Simulation summary

Compound  Space group  Functional  Result  observed
Ni3Mo2N4  P-31m, #162  r2SCAN  density 8.02 g cm⁻³; energy relative to the most stable decomposition products 130 meV per atom; cohesive energy per atom 5.09 eV atom⁻¹; density of states at the Fermi level 0.25 per eV per atom  -
GeSb2S7  P63cm  r2SCAN+rVV10  density 3.39 g cm⁻³; energy relative to the most stable decomposition products 231 meV per atom; cohesive energy per atom 3.17 eV atom⁻¹  -
VOF2  Pmma, #51  r2SCAN+U+rVV10  density 3.32 g cm⁻³; energy relative to the most stable decomposition products 44 meV per atom  VOF2 (phase not stated): density 3.396 g/cm³ (293 K, pycnometry)
RbAgFeF6  P-42_1m, #113  r2SCAN+U  enthalpy of formation -2.30 eV atom⁻¹  -